According to LDA, a (110)-cut slab of RhPdZnGa (~8 Å thick) (remark: doubtful) has a density of states within about 0.2 eV of the Fermi energy of 0.384 states/eV per atom.
At the r2SCAN level, mitrofanovite Pt₃Te₄ (space group R3̄m, no. 166) shows a density of states within about 0.2 eV of the Fermi energy of 0.307 states/eV per atom.
According to PBEsol, orthorhombic Ba₅Ca (space group Amm2, no. 38) has a density of states within about 0.2 eV of the Fermi energy of 1.421 states/eV per atom.
According to r2SCAN, a (101̄1)-oriented surface of trigonal AuAg (space group P3̄m1, no. 164) (9.6 Å thick film) has a density of states within about 0.2 eV of the Fermi energy of 0.269 states/eV per atom.
According to PBEsol, a (001)-oriented surface of orthorhombic La₃Ni₃Ge₂ (space group Cmcm, no. 63) (7.9 Å thick film) has a density of states within about 0.2 eV of the Fermi energy of 0.974 states/eV per atom.
At the PBEsol level, a (101̄1)-oriented surface of rhombohedral Ca₄Ga₂Al (space group R3̄m, no. 166) (8.7 Å thick film) shows a density of states within about 0.2 eV of the Fermi energy of 1.226 states/eV per atom.
At the vdW-DF-cx level, a (112̄0)-cut slab of NiSnBi (slab thickness of about 8 Å, indexed in the ordered cell, Sn atoms nearest the surface replaced with Sb) (remark: doubtful) shows a density of states within about 0.2 eV of the Fermi energy of 0.446 states/eV per atom.
At the WC level, a (110)-oriented surface of L21 YPd₂Sn (9.5 Å thick film) shows a density of states within about 0.2 eV of the Fermi energy of 0.641 states/eV per atom.
At the PBEsol level, Hf6Al2N (space group Fm-3m) shows a density of states within about 0.2 eV of the Fermi energy of 0.921 states/eV per atom, a modulus of rigidity (Hill average) of 52.09 GPa, an isotropic Young's modulus in the Voigt–Reuss–Hill (VRH) scheme of 138.8 GPa, a C11 of 177.1 GPa, a C12 of 119.0 GPa and a C44 of 76.97 GPa.
According to r²SCAN+rVV10, CrRu3 (space group Pmmn) has a density of states within about 0.2 eV of the Fermi energy of 0.957 states/eV per atom.
At the MGGAC level, a (101)-oriented surface of tetragonal Sc₃Co₂Zn (space group P4/mmm, no. 123) (5.9 Å thick film) shows a density of states within about 0.2 eV of the Fermi energy of 0.460 states/eV per atom, a spin polarisation near the Fermi level of 1.57 % and a largest local magnetic moment (spin contribution) of 1.357 μB.
At the r2SCAN level, a (101̄0)-oriented surface of hexagonal CrPdP (space group P6̄2m, no. 189) (16.4 Å thick film) shows a density of states within about 0.2 eV of the Fermi energy of 0.346 states/eV per atom, a spin polarisation near the Fermi level of 21.06 % and a largest local magnetic moment (spin contribution) of 3.518 μB.
At the r²SCAN+SOC level, a (101̄0)-oriented surface of trigonal HfNb₂C₃ (space group P3̄m1, no. 164) (11.0 Å thick film) shows a density of states within about 0.2 eV of the Fermi energy of 0.256 states/eV per atom.
According to r²SCAN+rVV10, a (110)-oriented surface of cubic YPdNiIn (space group F4̄3m, no. 216) (9.3 Å thick film) has a density of states within about 0.2 eV of the Fermi energy of 0.591 states/eV per atom.
At the PBEsol level, a (112̄0)-oriented surface of CuPt-ordered In₀.₅Ga₀.₅Sb (6.7 Å thick film) shows a density of states within about 0.2 eV of the Fermi energy of 0.075 states/eV per atom.
At the MS-B86bl level, the (100) surface of Pt2GeSn (space group Pmmn) (4.0 Å film) shows a density of states within about 0.2 eV of the Fermi energy of 0.574 states/eV per atom.
According to SG4, tetragonal SrAg₂Al₂ (space group P4/nmm, no. 129) has a density of states within about 0.2 eV of the Fermi energy of 0.496 states/eV per atom.
At the HSE06 level, the (100) surface of YIrSi3 (space group I4mm) (4.2 Å film) shows a density of states within about 0.2 eV of the Fermi energy of 0.468 states/eV per atom.
At the HISS level, the (11-20) surface of Fe2Co3Pd3 (space group P3m1) (6.6 Å film) shows a density of states within about 0.2 eV of the Fermi energy of 0.211 states/eV per atom, a spin polarisation near the Fermi level of 6.64 % and a largest local magnetic moment (spin contribution) of 3.424 μB.
At the HSE06 level, a (101̄0)-oriented surface of hexagonal Mg₃Ir₂PtIn₃ (space group P6̄2m, no. 189) (13.2 Å thick film) shows a density of states within about 0.2 eV of the Fermi energy of 0.317 states/eV per atom.
According to r2SCAN, a (001)-oriented surface of monoclinic CrRu₂ (space group C2/m, no. 12) (12.0 Å thick film) (remark: doubtful) has a density of states within about 0.2 eV of the Fermi energy of 0.967 states/eV per atom, a spin polarisation near the Fermi level of 5.68 % and a largest local magnetic moment (spin contribution) of 3.012 μB.
At the LDA level, a (101̄1)-oriented surface of rhombohedral Ni₂CuSn₄ (space group R3̄m, no. 166) (10.7 Å thick film) shows a density of states within about 0.2 eV of the Fermi energy of 0.406 states/eV per atom.
According to r2SCAN, a (101̄1)-oriented surface of rhombohedral BaCu₄P₂ (space group R3̄m, no. 166) (6.9 Å thick film) (remark: doubtful: the cells may differ in a second way, such as a distortion that only some of them made, so their differences needn't come from the stated change) has a density of states within about 0.2 eV of the Fermi energy of 0.225 states/eV per atom.
According to PBEsol, the (101) surface of Pt2AgZn2 (space group P4/mbm) (10.5 Å film) has a density of states within about 0.2 eV of the Fermi energy of 0.352 states/eV per atom.
At the r²SCAN+SOC level, a (110)-oriented surface of tetragonal Pt₄PdZn₅ (space group P4/mmm, no. 123) (8.0 Å thick film) (remark: doubtful) shows a density of states within about 0.2 eV of the Fermi energy of 0.421 states/eV per atom.
At the HSE12 level, a (010)-oriented surface of monoclinic La₃Ni₄Si₂ (space group C2/m, no. 12) (8.0 Å thick film) shows a density of states within about 0.2 eV of the Fermi energy of 0.569 states/eV per atom.
According to optB88-vdW, a (0001)-oriented surface of trigonal Pt₂AuTe₃ (space group P3̄m1, no. 164) (15.3 Å thick film) has a density of states within about 0.2 eV of the Fermi energy of 0.324 states/eV per atom.
At the PBEsol level, the (101) surface of Ti3Pd4 (space group I4/mmm) (9.6 Å film) shows a density of states within about 0.2 eV of the Fermi energy of 0.776 states/eV per atom.
At the PBEsol level, a (100)-oriented surface of tetragonal Pd₄Ag₃Ga (space group I4/mmm, no. 139) (10.4 Å thick film) shows a density of states within about 0.2 eV of the Fermi energy of 0.283 states/eV per atom.
At the r2SCAN level, the (110) surface of PtNi5 (space group P4/mmm) (5.5 Å film) shows a density of states within about 0.2 eV of the Fermi energy of 1.355 states/eV per atom, a spin polarisation near the Fermi level of -71.55 % and a largest local magnetic moment (spin contribution) of 0.954 μB.
At the N12 level, a (110)-oriented surface of tetragonal WMo₂Co₂ (space group I4mm, no. 107) (10.9 Å thick film) shows a density of states within about 0.2 eV of the Fermi energy of 1.218 states/eV per atom, a spin polarisation near the Fermi level of -30.70 % and a largest local magnetic moment (spin contribution) of 0.864 μB.
At the PBEsol level, a (101̄0)-cut slab of Co₃AuSn₂ (slab thickness of about 11 Å, indexed in the ordered cell, Sn atoms nearest the surface replaced with Si) shows a density of states within about 0.2 eV of the Fermi energy of 0.945 states/eV per atom, a spin polarisation near the Fermi level of -28.58 % and a largest local magnetic moment (spin contribution) of 1.126 μB.